{"compound": "C20H10N4O2", "space_group": "P-1", "system": "at a pressure of 1 GPa", "method": "M08-SO", "computed band gap [eV]": 4.10}
{"compound": "Zr2Ti3Si4", "space_group": "P21/c", "method": "DFT (PBEsol)", "computed band gap [eV]": 0.00}
{"compound": "Ga1 In3 P2 Sb2", "space_group": "Amm2", "method": "PBEsol+D3(BJ)", "computed band gap [eV]": 0.00}
{"compound": "Ag6 Bi1 Sb1 Se4 Te4", "space_group": "P1", "method": "DFT (PBEsol)", "computed band gap [eV]": 0.00}
{"compound": "Ga8 S3 Se4 Te1", "space_group": "P3m1", "system": "at a pressure of 2 GPa", "method": "r2SCAN+D3(BJ)", "computed band gap [eV]": 0.62}
{"compound": "Cu1 Ge1 In2 O5", "space_group": "P3m1", "method": "HSE06 hybrid DFT", "computed band gap [eV]": 0.00}
{"compound": "magnesium indium sulfide", "space_group": "P6_3mc", "method": "HSE06@PBE", "computed band gap [eV]": 1.48}
{"compound": "Ru1 Sc1 Zn5", "space_group": "P4/mmm", "system": "biaxial ε∥ = +2.4%, (001) plane", "method": "MN12-SX", "computed band gap [eV]": 0.00}